formula; system; theory; remark; result
α-cristobalite SiO2(101) with 4.9 single silanols per nm²; "reaction O-MoCl4* + MeOH → O-MoCl3(OMe)* + HCl (co-reactant's ligand exchange; following O-H* + MoCl5 → O-MoCl4* + HCl; the grafted Mo is bonded to one O of the surface), 1.63 nm² cell"; transition-state theory on HSE06-D3(BJ)//r2SCAN+rVV10; "r2SCAN+rVV10 missed its lab check on barriers; the products lie above the transition state; the saddle may be that of another motion"; common logarithm of the rate constant in s⁻¹ for the adsorbed reactant to cross the barrier at 400 °C 7.5
otherwise H-covered Si(001)-2×1 with rebonded SB steps; reaction Cl* + H* → HCl(g) (recombinative desorption) at the two atoms of the upper terrace's last dimer (Si-Cl and Si-H), 4.73 nm² cell; transition-state theory on RPBE//r2SCAN+rVV10; "r2SCAN+rVV10 missed its lab check on barriers; a bare dimer is flat rather than buckled in some state; the products lie above the transition state"; "log10 k (k in s⁻¹) at 400 °C -4.1; log10 k (k in s⁻¹) at 600 °C 0.0; log10 k (k in s⁻¹) at 800 °C 2.6; log10 k (k in s⁻¹) at 1000 °C 4.4"
H/Si(001)-(2×1), H-covered everywhere but the reaction site; "reaction SiCl3* + H* → SiCl2* + HCl(g) (elimination from an adsorbed fragment; the group's Cl leaves with the other site's H, and its Si atom bonds to that site) at neighbouring atoms of two dimers in one row (Ge-SiCl3 and Ge-H), 2.36 nm² cell"; transition-state theory on r2SCAN+rVV10; not checked against measurements; "log10 k (k in s⁻¹) at 400 °C -7.1; log10 k (k in s⁻¹) at 600 °C -2.3; log10 k (k in s⁻¹) at 800 °C 0.7; log10 k (k in s⁻¹) at 1000 °C 2.8"